interstitial O atom in a TaN(001)/amorphous SiO2/TaN(001) structure with 4.0 O/nm² added, 2.1 angstrom from the electrode's outer atomic plane at interface no. 2, 8.0×10¹³ per square centimetre
functional: HSE06
remark: one site in one model; only its sign was checked against measurements
shift of the electron barrier (positive if the effective work function rises): 0.22 eV

gaseous [(InH3)2]⁺, doublet, in loosely held pieces, cation of: indium trihydride dimer
functional: ωB97X-D3(BJ)
lowest Hirshfeld spin population on one H atom: 0.00
highest Hirshfeld spin population on one H atom: 0.20

4H-structured BiScO3, at zero stress
functional: HSE06 on r2SCAN+rVV10 geometries
remark: not checked against measurements; the 4H hexagonal cell's phonons weren't tested
energy relative to the perovskite phase: 289.8 meV per formula unit

clean ruthenium (0001) surface, tricarbonyl(trimethylenemethane)ruthenium adsorbed on a full inhibitor layer of pentanenitrile (bound by BuCN → C5H8N* + ½ H2; 2.5 per nm²), 1.57 nm² periodic slab model
functional: r2SCAN+rVV10
remark: not checked against measurements
molecular adsorption energy (negative if bound): -0.73 eV

second intermediate in the aqueous cleavage of the Si-O bond of Si(OSiH3)2F-OSiH3 (a cluster model of SiO2) by water, 3 further explicit waters, in pure water, associative path; at this point: adduct
functional: B3LYP-D4/C-PCM
Si-O distance (bond to the leaving group): 1.766 Å

D022 Al3Ti (I4/mmm), r2SCAN structure
functional: r²SCAN
ballistic conductance per area (across the (001) plane): 0.498 ×10¹⁵ S/m²
ballistic conductance per area (across the (100) plane): 0.550 ×10¹⁵ S/m²
ballistic conductance per area (across the (110) plane): 0.494 ×10¹⁵ S/m²
ballistic conductance per area (across the (101) plane): 0.545 ×10¹⁵ S/m²
ballistic conductance per area (across the (111) plane): 0.504 ×10¹⁵ S/m²

RhF6(ad) → RhF5(ad) + F(ad) on Al/Rh-terminated RhAl(110) precovered with 11.9 × 10¹⁴ H atoms/cm², periodic surface cell of 1.01 square nanometres
functional: r2SCAN+rVV10//rev-vdW-DF2
remark: the same calculation in rev-vdW-DF2 missed its lab check on clean surfaces' barriers; only an estimate, as no saddle converged; a reactant or product has no intact minimum
energy of the transition state relative to the gas-phase reactant: -7.46 eV

AlBr adsorbed on Mo(111)
functional: detailed balance with unit sticking on rev-vdW-DF2
remark: this method missed its lab check on binding energies; some starts fell apart, so it may be short-lived
log10 of the desorption rate constant in s⁻¹ (200 °C): -21.9
log10 of the desorption rate constant in s⁻¹ (300 °C): -15.3
log10 of the desorption rate constant in s⁻¹ (400 °C): -10.7